Simulation summary

According to HSE, Nb_Si in beta-Si3N4 (in the q = +1 charge state) (remark: its small supercell probably lowers the symmetry) has a shortest Nb–N distance around Nb (×2) of 1.90 Å, a radial force constant k_r between Nb and each of its 2 nearest N neighbours of 22.2 eV/Å², a Nb–N distance (3rd to 4th nearest N atoms) of 1.91 Å and a Nb–N stretching force constant for the 3rd to 4th nearest N atoms of 20.5 eV/Å².